In experiments on Fe2TeO6 (P42/mnm), the ordered moment is 4.2 μB (tetragonal, for Fe, neutron diffraction). When trirutile iron tellurate is calculated with r2SCAN+U, the maximum local magnetic moment is 4.02 Bohr magnetons, the magnetisation μ_0M is 0.00 T and the lowest energy among non-FM spin configurations, referenced to FM is -84.7 meV per magnetic atom.
We ran DFT-r2SCAN on V5Te4 (space group C2/m) and found that its maximum local magnetic moment is 2.29 Bohr magnetons, its magnetisation μ_0M is 0.17 T and its absolute DOS spin polarization at E_F is 44 %.
When SnFe3Si2 (space group P6/mmm) is calculated with DFT-r2SCAN, the maximum local magnetic moment is 2.17 Bohr magnetons, the magnetisation μ_0M is 0.00 T, the absolute DOS spin polarization at E_F is 0.00 % and the lowest energy among non-FM spin configurations, referenced to FM is -31 meV per magnetic atom.
When SnMn2CeO6 (space group R3) is calculated with r2SCAN+U, the maximum local magnetic moment is 4.16 Bohr magnetons, the magnetisation μ_0M is 0.00 T and the lowest energy among non-FM spin configurations, referenced to FM is -25 meV per magnetic atom.